First-principles data

the third transition state in the aqueous cleavage of the Ge-Ge bond of Ge(GeH3)2F-GeH3 (a cluster model of germanium) by F⁻, 3 further explicit waters, etchant at 1 mol/L, associative path; at this point: H transfer by ωB97M-V/SMD//B3LYP-D4 -> net atomic charge of the germanium centre from intrinsic atomic orbitals 0.96 e, leaving-germanium IAO charge -0.20 e
amorphous mixed oxide of indium, gallium and zinc in the atomic proportions 2:2:1, O atom (bonded to 3 Ga; 3.86 Å from the defect) at interstitial H (charge -1; as a hydroxyl; nearest metals Zn at 2.3 Å, Ga at 2.4 Å, Ga at 2.4 Å, In at 2.8 Å and In at 2.9 Å) by HSE06 on r2SCAN geometries (remark: such values missed their lab check; a learned potential made the glass; it may ionize in a larger cell; metals trap two of the electrons, and in HSE06 such forms are almost never as stable as charge +1) -> ¹⁷O quadrupole coupling C_Q (eQV_zz/h) 4.31 MHz
wurtzite Al0.67Sc0.33N with Mg on 4.17% of the cation sites and O on 4.17% of the anion sites, stress-free, one quasi-random Al30Sc16Mg2N46O2 cell by LDA (remark: the same calculation in r2SCAN+rVV10 missed its lab check) -> electromechanical coupling factor kt² 33.1 %
the gas-phase ion-pair formation e⁻ + Ti(NMe2)2 → Ti(NMe2)⁺ + NMe2⁻ + e⁻ by ωB97M-V//ωB97X-D3(BJ) (remark: not checked against measurements) -> thermochemical threshold at 0 K 8.80 eV
formation of Rh(SiH2Cl)(PF3)2 from RhCl(PF3)2 and SiH2 via gas-phase insertion by ωB97X-D3(BJ) -> first reactant's reacting Rh–Cl bond length 2.26 Å, MBO of the reacting Rh–Cl bond in reactant 1 0.86, Hirshfeld atomic charge on rhodium in reactant 1 0.13 e
an O vacancy with added 2 H near the interface of amorphous Al2O3 on amorphous InGaZnO4, 0.6 Å into the amorphous Al2O3 from interface 1 by HISS (remark: one site in one model; a lower structure may be missing; the passivant doesn't stay bonded at the defect; not checked against measurements) -> ΔE_pass relative to H2 molecules, E_F at mid-gap of a-InGaZnO4 (negative = exothermic) -2.89 eV
gaseous AlMe2(CH2tBu), name: dimethyl(neopentyl)aluminium by ωB97X-D3(BJ) -> net atomic charge of aluminum in the Hirshfeld scheme 0.57 e, sum of Hirshfeld atomic charges within each CH3 ligand -0.20 e, Hirshfeld charge on the neopentyl ligand -0.17 e
NiSi (space group Pnma), isolated 3.07 nm thick (100) slab, 48 atomic layers thick, Si surface and Ni subsurface layers 0.87 Å apart on each side before relaxation, [010] transport at 300 K, resolved by projection onto atom-centered spheres by r²SCAN -> layer-resolved ballistic conductance fraction (layer 13 from the top, Si plane) 0.7 %, layer-resolved ballistic conductance fraction (layer 14 from the top, Ni plane) 2.9 %, layer-resolved ballistic conductance fraction (layer 15 from the top, Ni plane) 2.9 %, layer-resolved ballistic conductance fraction (layer 16 from the top, Si plane) 0.7 %, layer-resolved ballistic conductance fraction (layer 17 from the top, Si plane) 0.7 %, layer-resolved ballistic conductance fraction (layer 18 from the top, Ni plane) 2.8 %